First-principles data

bare monoclinic HfO2(-111), C atom (bonded to 3 H and C; one of 6 alike) of intact adsorbed SiH2(NHtBu)2, coverage 0.76 per nm² by PBEsol ΔSCF on r2SCAN+rVV10 geometries (remark: not checked against measurements; at best metastable, as a reacted form is lower) => core-level C 1s binding-energy shift (relative to C bonded to 3 H and C in gaseous SiH2(NHtBu)2) -0.24 eV
α-cristobalite SiO2(101) with OSiMe3 and OH coverages of 2.4 and 2.4 nm⁻², C atom (in a molecule with no bond to the surface; bonded to 3 H and C) of intact adsorbed EtCOOH, adsorption density 0.61 nm⁻² by HSE06 ΔSCF on r2SCAN+rVV10 geometries (remark: not checked against measurements; one of several forms of this termination; at best metastable, as a reacted form is lower) => core-level C 1s binding-energy shift (relative to C bonded to 3 H and C in gaseous EtCOOH) -0.92 eV